## NbZrPbBaO<sub>6</sub> [P4/nmm]
PBE results
electronic density of states near the Fermi level (within about 0.4 eV): 0.277 states/eV per atom

## Ga<sub>3</sub>Ti<sub>2</sub>Hf<sub>3</sub> [P6<sub>3</sub>/mcm], (0001) in-plane biaxial strain of -1.6%
r2SCAN results
magnetic moment per atom: 0.21 μB per atom

## SnCdLa<sub>2</sub>O<sub>6</sub> [P4/mmm], cell parameters taken from La<sub>2</sub>ZnSnO<sub>6</sub>
PBEsol results
mean NN distance: 2.116 Å
average distance from the Cd site to its 6 nearest neighbors: 2.034 Å

## BaPbSn2O6 [Pmm2]
MACE-MPA-0 (machine-learned potential) results
arithmetic mean of the Voigt and Reuss shear moduli: 73.34 GPa
isotropic Young's modulus in the Voigt–Reuss–Hill (VRH) scheme: 182.5 GPa
Voigt-Reuss-Hill Poisson ratio ν<sub>VRH</sub>: 0.244
longitudinal sound velocity v<sub>l</sub> (polycrystalline): 5.290 km s⁻¹
transverse wave speed c<sub>T</sub> in a polycrystalline solid: 3.077 km s⁻¹
elastic Debye temperature θ<sub>D</sub>: 416.5 K